tetragonal CaMgAgGa2 (I-4m2) | r2SCAN meta-GGA | quadrupole coupling size (Ga) 18.1 MHz | highest NQR line (Ga) 9.46 MHz
tetragonal SiC (P4_2/mnm) | r2SCAN meta-GGA | electron density of states mass 0.58 m_e | effective density of conduction states at 300 K 1.1e+19 per cm³ | distance to the next conduction band 2.35 eV | hole mass 0.62 m_e | hole density of states mass 1.8 m_e | effective density of valence states at 300 K 6.1e+19 per cm³; vs observed: SiC (4H, P63mc): hole mass 1 m_e (300 K)
monoclinic ZrMn12 (C2) | r2SCAN meta-GGA | largest spin moment within a sphere 3.71 μB | mean spin splitting in the top 1 eV of filled states 0.058 eV | mean spin splitting in the bottom 1 eV of empty states 0.034 eV | largest spin polarisation of a current 8 %
monoclinic InAl3N4 (Cm) | GW (G0W0@r2SCAN) | calculated band gap 3.9 eV
monoclinic Li4FeSbO6 (C2) | r2SCAN+U | volume 9 Å³/atom
tetragonal TaNb2Rh3 (P4/mmm) | r2SCAN meta-GGA | states at the Fermi level per eV per atom of its element (Ta 5d) 0.90 | states at the Fermi level per eV per atom of its element (Nb 4d) 0.95 | states at the Fermi level per eV per atom of its element (Rh 4d) 0.40
BaCa2Ga (P4/mmm) | r2SCAN meta-GGA | resistivity times mean free path along worst axis 251 ×10⁻¹⁶ Ω m²
orthorhombic Ti2TaV2B6 (Cmmm) | r2SCAN meta-GGA | field gradient Vzz (Ti) 1.19 ×10²¹ V/m² | field gradient's asymmetry (Ti) 0.20 | quadrupole coupling size (Ti) 7.08 MHz | highest NQR line (Ti) 1.51 MHz | field gradient Vzz (Ta) 10.2 ×10²¹ V/m² | field gradient's asymmetry (Ta) 0.01
tetragonal ZrPt6Ga (P4/mmm) | r2SCAN meta-GGA | electrons per atom (filled shells, Ga 4p) 2.1 | band centre from the Fermi level (filled shells, Ga 4p) -4.98 eV
rhombohedral Sr2BiIrO6 (R-3) | r2SCAN meta-GGA | volume 14 Å³/atom
triclinic OsCl2F3 (P-1) | r2SCAN+rVV10 shifted to the HSE06 gap | refractive index at 589 nm (at 12° from c) 1.88 | refractive index at 589 nm (at 42° from a) 2.18 | refractive index at 589 nm (at 41° from b) 2.31
tetragonal Ni4Zn5 (I4/mmm) | r2SCAN meta-GGA | colour CIELAB (L*) 77 | colour CIELAB (a*) 0.00 | colour CIELAB (b*) 7 | colour CIELAB (C*) 7
tetragonal Pd5InS (P4/mmm) | r2SCAN meta-GGA | states at the Fermi level 0.45 per eV per atom
tetragonal Nb5W4Fe (P4/mmm) | r2SCAN meta-GGA | resistivity times mean free path along worst axis 19.3 ×10⁻¹⁶ Ω m²
monoclinic Y5GeTe5 (C2/m) | r2SCAN+rVV10 | volume 31 Å³/atom
LaPd2In (P63/mmc) | r2SCAN meta-GGA | electrons per atom (filled shells, In 5s) 1.2 | band centre from the Fermi level (filled shells, In 5s) -5.97 eV | electrons per atom (filled shells, In 5p) 2.0 | band centre from the Fermi level (filled shells, In 5p) -2.59 eV
monoclinic LiYb2Cl5 (C2/c) | r2SCAN shifted to the HSE06 gap | refractive index at long wavelengths 1.83 | electronic permittivity 3.33 | refractive index at 589 nm 1.86 | birefringence at long wavelengths 0.020 | birefringence at 589 nm 0.023 | Abbe number 29
orthorhombic YScNi2Si4 (Amm2) | r2SCAN meta-GGA | mean interband ε2 from 800 to 2500 nm 22
PaTeI2 (Cm) | r2SCAN+rVV10 shifted to the HSE06 gap | calculated onset above band gap 0.07 eV | onset of direct absorption at 10 per μm 0.79 eV | direct absorption at 589 nm 18 per μm | efficiency of an ideal solar cell 0.5 μm thick by direct absorption 12.4 %
TaNi5Rh2 (Pbam) | r2SCAN meta-GGA | volume 12 Å³/atom
Ca3In (P63/mmc) | r2SCAN meta-GGA | states at the Fermi level 0.31 per eV per atom
rhombohedral Tl4MgCl6 (R-3c) | r2SCAN+rVV10 | formation energy -1.5 eV/atom
orthorhombic AgBi3O4Cl2 (Amm2) | HSE06 hybrid DFT | calculated band gap 3.1 eV
CsKGa2H8 (R-3) | r2SCAN meta-GGA | nearest neighbours (Ga–H) 1.58 Å | nearest neighbours (K–H) 2.74 Å | nearest neighbours (Cs–H) 3.21 Å
Na3Ag3CdBr8 (R-3m) | r2SCAN+rVV10 | electrons per atom (filled shells, Ag 4d) 9.9 | band centre from the valence band top (filled shells, Ag 4d) -1.84 eV | electrons per atom (filled shells, Cd 4d) 10 | band centre from the valence band top (filled shells, Cd 4d) -7.65 eV | electrons per atom (filled shells, Br 4p) 5.6 | band centre from the valence band top (filled shells, Br 4p) -2.19 eV
monoclinic SrYb(CN2)Cl2 (Cm) | r2SCAN meta-GGA | mean electron effective mass 0.51 m_e
K6RhF12 (P-1) | r2SCAN meta-GGA | nearest neighbours (Rh–F) 1.90 Å | nearest neighbours (F–F) 1.97 Å | nearest neighbours (K–F) 2.48 Å
tetragonal SrZnPF (P4/nmm) | r2SCAN meta-GGA | distance to the next valence band 0.00 eV
orthorhombic CaFeIr (Imma) | r2SCAN meta-GGA | elastic constant (C11) 162 GPa | elastic constant (C12) 69.8 GPa | elastic constant (C13) 96.6 GPa | elastic constant (C22) 214 GPa | elastic constant (C23) 88.3 GPa | elastic constant (C33) 190 GPa
triclinic Na2Ni3O6 (P-1) | r2SCAN+U | magnetisation 0.20 T | spin polarisation at Fermi level 100 %
BaIrSn3 (I4mm) | r2SCAN meta-GGA | nearest neighbours (Ir–Sn) 2.58 Å | nearest neighbours (Ba–Sn) 3.56 Å
trigonal SrLa2Se3 (P-3m1) | r2SCAN+rVV10 | resistivity times mean free path along worst axis 96.1 ×10⁻¹⁶ Ω m²